We ran GGA-PBEsol on Mo₆RuCo (Pm3̄) and found that its bulk modulus K is 280 GPa.
We ran r²SCAN+D3(BJ) on CaMnAs (P4/nmm) (remark: doubtful) and found that its bulk modulus K is 64 GPa.
When Pd₄SO₃ (I4̄2m) is calculated with r²SCAN, the bulk modulus K is 156 GPa.
We ran r²SCAN on Al5Ge3 (P1) (remark: doubtful: it relaxed to a cell whose proportions differ from the given one's by over 8%) and found that its bulk modulus K is 58 GPa.
When NbRu₂ (Fd3̄m) is calculated with GGA-PBEsol, the bulk modulus K is 281 GPa.
When Ta2Mo2CN (P-3m1) is calculated with GGA-PBEsol, the bulk modulus K is 277 GPa.
We ran EAM (force field) on Zr₃CoAu₅Al₃ (Imm2) (remark: doubtful: it relaxed to a cell whose proportions differ from the given one's by over 8%) and found that its bulk modulus K is 98 GPa.
We ran GGA-PBEsol on Ag₂InGaO₄ (Pmma) and found that its bulk modulus K is 136 GPa.
We ran PET-OMAD-S (machine-learned potential) on Cd₄LaY (F4̄3m) and found that its bulk modulus K is 61 GPa.
When AgGa₃As₂Se₂ (P4̄m2) is calculated with LDA, the bulk modulus K is 71 GPa.
We ran MACE-MPA-0 (machine-learned potential) on ScAgGa₂ (P4/mmm) and found that its bulk modulus K is 77 GPa.
When AgTaSe₃ (Cmcm) is calculated with GGA-PBEsol, the bulk modulus K is 83 GPa.
We ran HSE on LaPtGe₂Al (I4mm) and found that its bulk modulus K is 106 GPa.
We ran GGA-PBEsol on SrB2C2 (I4/mcm) and found that its bulk modulus K is 134 GPa.
We ran PET-OMAD-S (machine-learned potential) on SnSSe (I2₁2₁2₁) and found that its bulk modulus K is 16 GPa.
When Ca₂PdZn₃ (R3̄m) is calculated with MACE-MPA-0 (machine-learned potential), the bulk modulus K is 55 GPa.
When ScZrSi2Sb2 (P4mm) is calculated with HSE, the bulk modulus K is 99 GPa.
We ran GGA-PBEsol on Sc2InAlN4 (C2/m) and found that its bulk modulus K is 209 GPa.
When ScGa₆AlN₈ (P4̄2m) is calculated with GFN1-xTB (tight binding), the bulk modulus K is 102 GPa.
We ran GGA-PBEsol on Ta2GeB (P63/mmc) and found that its bulk modulus K is 207 GPa.
When Ta₂Ag₃Pd (Pm) is calculated with r²SCAN, the bulk modulus K is 173 GPa.
When Nb₅W₃ (R32) is calculated with MACE-MPA-0 (machine-learned potential), the bulk modulus K is 204 GPa.
We ran GGA-PBEsol on CoCuIn₃ (P3m1) and found that its bulk modulus K is 102 GPa.
When ordered Ba₀.₈Sr₀.₂Te (I4/mmm) is calculated with PET-OMat-S (machine-learned potential), the bulk modulus K is 28 GPa.